Computed values

We ran HSE06 on monoclinic NaLiTeO4 (P2/m) and found that its calculated band gap is 3.82 eV.
When tetragonal CaHgCl4 (I4_1/a) is calculated with G0W0 with spin-orbit coupling, the calculated band gap is 4.95 eV.